Crystal & Space group & Theory & Imaginary part of the interband dielectric function at 0.5 eV & Imaginary part of the interband dielectric function at 0.75 eV & Imaginary part of the interband dielectric function at 1 eV & Imaginary part of the interband dielectric function at 1.25 eV & Imaginary part of the interband dielectric function at 1.5 eV & Imaginary part of the interband dielectric function at 2 eV \\
\hline
NbRh3 & Pm-3m & DFT-r2SCAN & 11 & 31 & 51 & 31 & 40 & 41 \\
orthorhombic Zn$_4$PtLa & #51 & DFT-r2SCAN & 83 & 53 & 35 & 23 & 20 & 18 \\